Simulation summary

r2SCAN+rVV10 predicts that C5H8O7P2S2 (space group C2/c) has an electrons per atom (filled shells, C 2p) of 2.7, a band centre from the valence band top (filled shells, C 2p) of -5.63 eV, an electrons per atom (filled shells, H 1s) of 0.5, a band centre from the valence band top (filled shells, H 1s) of -7.18 eV, an electrons per atom (filled shells, P 3p) of 1.3 and a band centre from the valence band top (filled shells, P 3p) of -7.05 eV.
r²SCAN gives BaSrBiO4 (space group I4mm) an electrons per atom (filled shells, O 2p) of 5.1 and a band centre from the Fermi level (filled shells, O 2p) of -3.43 eV.